DFT results

Calculations on an α-In2Se3-type single layer of AlInSSe2 whose five atomic planes run Se, Al, S, In, Se from the bottom up (uniform switching at fixed lattice from fourfold-below, sixfold-above, s = path length summed over all atoms, polar form having its fourfold metal below) with r2SCAN+rVV10 (remark: not checked against measurements) yield a middle-anion height above the mean metal plane at s = 0.33 Å of 0.25 Å, a middle-anion height above the mean metal plane at s = 0.66 Å of 0.23 Å, a middle-anion height above the mean metal plane at s = 0.99 Å of 0.19 Å, a middle-anion height above the mean metal plane at s = 1.33 Å of 0.14 Å, a middle-anion height above the mean metal plane at s = 1.75 Å of 0.05 Å and a middle-anion height above the mean metal plane at s = 2.1 Å of -0.03 Å.